| formula | space group | theory | calculated direct band gap [eV] |
|---|---|---|---|
| GeTiO3 | Pm-3m | GW (G0W0@PBE) | 3.375 |